Simulation summary

Calculations on AlB2-type ScZn$_{2}$ (biaxially strained by -1% in the (0001) plane) with r²SCAN (remark: without LO-TO splitting) yield a highest phonon wavenumber at q = 0 (without LO–TO splitting) of 235 cm-1.